Computed values

Compound  System  Method  Remark  Quadrupole coupling C_Q of ¹⁷O [MHz]
amorphous InGaZnO4 with a low mass density of 4.75 g cm⁻³  O atom (bonded to 2 Ga and 1 Zn; 3.56 Å from the defect) at an O vacancy holding one H (charge -1; as H on metal; the missing O was bonded to 2 In, 1 Ga and 1 Zn; nearest metals Ga at 1.7 Å, Zn at 2.6 Å, In at 2.6 Å, In at 3.0 Å and Zn at 3.4 Å)  HSE06 on r2SCAN geometries  such values missed their lab check; a learned potential made the glass; it may ionize in a larger cell; metals trap two of the electrons, and in HSE06 such forms are almost never as stable as charge +1; includes a lasting rearrangement of the glass  4.96